Simulation summary

formula, system, theory, remark, "TS energy shift, covered minus clean surface, gas-referenced [eV]"
reaction Ru(C6H6)(chd)* + O* → Ru(cyclo[CH2CHCHCHCHCH])(C6H6)* + OH* on Ru(10-15) precovered with 5.9 O per nm², "1.69 nm² cell, chd: 1,3-cyclohexadiene", RPBE//rev-vdW-DF2, "the barrier may be far too high, as the path may not begin at the reactant's lowest pose; the layer rearranges into a higher form than its reference, and a lower one may exist; the search may have missed a lower arrangement of the layer; the clean surface's cell may differ in width; it binds differently on the clean surface", 2.11
"loss of one O atom from adsorbed CO2 to the Rh(211) surface, leaving CO* and O*, at an oxygen precoverage of 7.5 atoms per nm²", simulation cell of 1.07 nm² in the surface plane, rev-vdW-DF2, "this method missed its lab check on clean surfaces' barriers; the barrier may be too high, as the path starts above the reactants' lowest state; the layer rearranges into a higher form than its reference, and a lower one may exist; it binds differently on the clean surface", 0.93
HCOOH* → HCOO* + H* over Mo(110) carrying 1.1 PhMe/nm², simulation cell of 1.75 nm² in the surface plane, r2SCAN+rVV10//rev-vdW-DF2, the same calculation in rev-vdW-DF2 missed its lab check on clean surfaces' barriers; the clean surface's cell may differ in width, -0.05
"AlI3(ads) → AlI2(ads) + I(ads) on Al3Ti(110) (Al termination, Ti precoverage 17.9 nm⁻²)", simulation cell of 1.4 nm² in the surface plane, optB88-vdW//rev-vdW-DF2, the same calculation in rev-vdW-DF2 missed its lab check on clean surfaces' barriers; the surface itself rearranges; the program warned about an electronic state; the saddle is mainly another motion than the bond's breaking; the clean surface's value is doubtful; further bonds break past the saddle; it binds differently on the clean surface, -2.01